DFT results

compound, space group, method, result
Ca2FeSeCl4, P-1, r²SCAN+U+rVV10, largest atomic moment 3.43 μB; magnetisation 0.00 T
AgPdMoCl6, C2/m, r²SCAN+U+rVV10, largest atomic moment 2.15 μB; magnetisation 0.00 T; lead of parallel spins over the best other order -70 meV per magnetic atom
Co6Rh, R-3, r2SCAN, largest atomic moment 2.02 μB; magnetisation 1.79 T; size of the spin polarisation at Fermi level 66 %; lead of parallel spins over the best other order 236 meV per magnetic atom
BaMg2FeTe4Br, I4/mcm, PBE, largest atomic moment 3.15 μB; magnetisation 0.00 T; size of the spin polarisation at Fermi level 0.0 %; lead of parallel spins over the best other order -177.2 meV per magnetic atom